zirconium diiodide (R-3, No. 148); PET-MAD-S 1.6 (machine-learned potential) (remark: doubtful: it includes the strain energy of another functional's geometry); energy relative to the R3m structure 37.49 meV/atom
Sn1 Ti2 (P6_3/mmc, No. 194), -3% axial strain in the [11-20] direction; rMS-RPBEl; density of states within about 0.2 eV of the Fermi level 0.567 states/eV per atom
C7H4F2Se (P2_1/m, No. 11), under an applied pressure of 1 GPa; HSE06+D3; computed band gap 1.81 eV
Au6 Sn5 (C2/c, No. 15); DFT-PBEsol; volume 22.1 Å³ per atom